DFT results

Within PBEsol on r2SCAN geometries, Re interstitial in a-Ta36Si14N50 (relaxed from the largest voids, mean over sites) (remark: the same calculation in r2SCAN missed its lab check; a learned potential made the glass; the electronic state varies in some hops; the glass settled further at some sites; single hops understate the barrier to diffusion) is found to have a minimum single-hop barrier of 1.56 eV and a solution energy at the easiest hop's saddle against bulk Re of 2.24 eV.
Au interstitial in a-Ti42C17N41 (relaxed from the largest voids, mean over sites) was studied in PBEsol on r2SCAN geometries (remark: the same calculation in r2SCAN missed its lab check; a learned potential made the glass; other atoms move most in some hops; single hops understate the barrier to diffusion), where its minimum single-hop barrier equals 1.01 eV and its solution energy at the easiest hop's saddle against bulk Au equals 2.08 eV.
Ir interstitial in a-WSi2 (relaxed from the largest voids, mean over sites) was studied in RPBE on r2SCAN geometries (remark: the same calculation in r2SCAN missed its lab check; a learned potential made the glass; other atoms move most in some hops; some hops don't start from their lowest state; single hops understate the barrier to diffusion), where its minimum single-hop barrier equals 1.28 eV and its solution energy at the easiest hop's saddle against bulk Ir equals -0.10 eV.
Within RPBE on r2SCAN geometries, Si interstitial in a-W2C (relaxed from the largest voids, mean over sites) (remark: the same calculation in r2SCAN missed its lab check; a learned potential made the glass; the glass settled further at some sites; other atoms move most in some hops; single hops understate the barrier to diffusion) is found to have a minimum single-hop barrier of 1.70 eV and a solution energy at the easiest hop's saddle against bulk Si of 2.06 eV.